First-principles data

r2SCAN+rVV10 gives Sn(NMe2)4 adsorbed on Ge(100)-(2×1), with one H on each dimer atom (molecular adsorption, coverage 0.78 nm⁻²) (remark: at best metastable, as a reacted form is lower in r2SCAN+rVV10) a shortest nonbonded N···H distance between adsorbate N and surface H of 2.39 angstrom.